Computed values

| Crystal | System | Theory | Remark | Q_Bader of Pt (ground state) [e] | Bader atomic charge q(Pt) in the core-hole final state, hole charge counted [e] |
|---|---|---|---|---|---|
| bare Pt(111) slab | surface Pt atom (bonded to 2 H and 9 Pt; 0.1 Å above the adsorbate-free surface's top heavy atom) beside the adsorbed product of the step H2 → H* + H* (H2 dissociates at a bond to H), adsorption density 0.94 nm⁻² | r2SCAN on r2SCAN+rVV10 geometries | the program warned about the relaxation's electronic state; the product may have lower forms | 0.00 | 0.07 |